Calculated properties

formula, symmetry, system, theory, remark, mean electron effective mass [m_e]
Pb2ZrTiO6, P4/mmm, -, mBJ, doubtful, 1.02
C5H6N2O4, "P-1, No. 2", at 6 GPa, rVV10, doubtful, 2.44
MgPb3S4, "C2/m, No. 12", +1% biaxial strain in the (001) plane, AK13, -, 0.40
CuGa2PS2, "I-4m2, No. 119", "+4.5% uniaxial strain along [001], other dimensions held", DFT (LDA), doubtful: the gap is so narrow that the bands may be inverted, 0.07
arsenic monoselenide, "P21/c, No. 14", +1% uniaxial strain along [010], r2SCAN+D3(BJ), -, 0.60
chalcopyrite ZnGeP2, I-42d, -, DFT-HSE06, -, 0.33
ordered ZnS0.6Se0.4, "R3m, No. 160", -0.75% uniaxial strain along [0001], DFT-PBEsol, -, 0.14
chalcopyrite copper aluminium diselenide, -, +3% biaxial strain in the (100) plane, optB86b-vdW+U, -, 0.13
hafnium disulphide, "P42/nmc, No. 137", -, HISS, -, 0.43
skippenite (Bi2Se2Te), -, +1.5% biaxial strain in the (11-20) plane, vdW-DF-cx, -, 0.14
C10H6O6, C2/c, at 4.5 GPa, r2SCAN+D3(BJ), -, 2.08
AuTaBr6, "R-3, No. 148", at 8 GPa, DFT-PBEsol, -, 1.07